We ran r²SCAN+rVV10 on dicobalt hexacarbonyl tert-butylacetylene adsorbed on TiN(111), with a full layer of NH in the places of the next N (coverage 0.68 per nm², intact) (remark: an idealized termination) and found that its net atoms-in-molecules (Bader) charge on the adsorbate is -0.44 e, its change in surface work function due to the adsorbate is 1.38 eV and its modulus of the adsorbate's Hirshfeld-projected spin magnetic moment is 0.47 Bohr magnetons. When an O atom (bonded to 2 In and 2 Zn; to 2 In and 1 Zn without the defect; 3.77 Å from the defect) at interstitial H (charge +1; as a hydroxyl; nearest metals Zn at 2.7 Å, In at 2.7 Å, In at 2.9 Å, Zn at 3.0 Å and In at 3.2 Å) in amorphous In-Zn oxide (In:Zn = 2:1) is calculated with r2SCAN (remark: not checked against measurements; a learned potential made the glass; without the cell's charged background, about 0.2 eV higher per unit of positive charge; with the core hole its sign may differ), the initial-state O 1s core-level binding energy shift relative to the O average in the defect-free film is -0.45 eV and the initial-state O 1s core-level shift (CLS) from the same atom's binding energy in the pristine structure is 0.00 eV. When an O atom (bonded to 1 In and 3 Zn; 3.19 Å from the defect) at an O vacancy holding one H (charge +1; as H on metal; the missing O was bonded to 2 In and 2 Zn; nearest metals In at 2.1 Å, Zn at 2.2 Å, In at 2.5 Å, Zn at 2.7 Å and Zn at 2.7 Å) in amorphous ternary oxide containing indium and zinc in a mole ratio of 1 to 3 is calculated with LAK on r²SCAN geometries (remark: such values missed their lab check; a learned potential made the glass), the nuclear quadrupole coupling constant C_Q of ¹⁷O is -0.83 MHz. When the reaction TaN* → Ta* + N* on N-terminated ε-TaN(10-11) is calculated with rev-vdW-DF2 (remark: this method puts whole depositions too far uphill), the energy change of the surface reaction, each species adsorbed on its own is 1.29 eV. When Cl⁻ formation from gaseous CoH₂Cl by electron-induced ion-pair dissociation, leaving a rearranged CoH₂⁺ fragment is calculated with ωB97M-V//ωB97X-D3(BJ) (remark: not checked against measurements; unsure, as CCSD(T) disagrees; a ground state's spin is unsure; a species has a lower, rearranged form), the thermochemical reaction threshold ΔE(0 K) is 6.01 eV. When gaseous MoClBr4⁺ (singlet, cation of: tetrabromochloromolybdenum) is calculated with r²SCAN-D4//ωB97X-D3(BJ) (remark: a ground state's spin is unsure), the relative electronic energy of the triplet (singlet = 0) is 0.50 eV. We ran rev-vdW-DF2 on the loss of one F atom from adsorbed AlHF to the Ru(0001) surface, leaving AlH* and F* (remark: this method puts whole depositions too far uphill) and found that its energy change of the surface reaction, each species adsorbed on its own is 1.75 eV. We ran r2SCAN on SnO2 (P42/mnm) with Ta on 6.25% of the Sn sites (1.7×10²¹ cm⁻³) (periodic array of neutral dopants, at the undoped r2SCAN lattice, no spin-orbit coupling) (remark: not checked against measurements; the Fermi level is uncertain) and found that its Fermi level position with respect to the conduction band edge (E_F − E_c) is 1.426 eV.